Simulation summary

harmonic transition-state theory on r2SCAN+rVV10//rev-vdW-DF2 gives the surface step CH₃* + O* → CH₂* + OH* on the (100) face of iridium (remark: the same calculation in rev-vdW-DF2 missed its lab check on barriers) a log10 of the backward rate constant in site⁻¹ s⁻¹ at 300 °C and unit coverages of 3.0. ωB97M-V//r2SCAN+rVV10 predicts that N₂O on the chlorinated monoclinic HfO₂ (1̄11) surface (Cl: 2.3 terminal, 6.9 bridging per nm²) (not dissociated, surface concentration 0.76E14 cm-2) (remark: not checked against measurements) has an adsorption energy E_ads (negative = exothermic) of -0.26 eV. r2SCAN+rVV10 gives the etch reaction ScF3(s) + 3 CH3COOH(g) → Sc(CH3COO)3(g) + 3 HF(g) of bulk ScF3 (Pm-3m) a total reaction energy per atom removed of 3.17 eV. DFT (r2SCAN) gives polar orthorhombic Hf₀.₇₅Zr₀.₂₅O₂ (space group 29) with cation-site Al at 6.25% and compensating O vacancies on 1.56% of the O sublattice (zero stress, one Hf₂₃Zr₇Al₂O₆₃ special quasirandom structure (SQS)) an average low-frequency dielectric constant at constant strain of 24.1, a static relative permittivity εr along the long axis a at constant strain of 19.8, a static relative permittivity εr along the b axis at constant strain of 25.2 and a low-frequency dielectric constant along [001], the polar axis, at constant strain of 27.3.